First-principles data

Task: estimate the HSE06 result for Si_Al-V_N in AlN (charge state -3, total spin 1/2, point group approx. Cs).
Answer: total spin-up minus spin-down population of the Al atoms 0.26 electrons, total spin-up minus spin-down population of the N atoms 0.34 electrons and total spin-up minus spin-down population of the Si atoms 0.40 electrons